{"compound": "FrRbAg2Te2", "space_group": "P-3m1", "method": "HLE16", "electron effective mass m* [m_e]": 0.19}
{"compound": "PtPdTe4", "space_group": "P-3m1", "method": "PBEsol+SOC", "remark": "doubtful: the average over energy may be far from the value at the Fermi level itself, and can even change the other way", "electronic density of states near the Fermi level (within about 0.2 eV) [states/eV per atom]": 0.489}
{"compound": "Pb4S3Se3Te2", "space_group": "P3m1", "method": "r2SCAN+rVV10", "ΔEf [eV/atom]": -0.14}
{"compound": "Na4ZnAs2", "space_group": "R-3m", "method": "PBE0", "computed energy band gap [eV]": 1.86}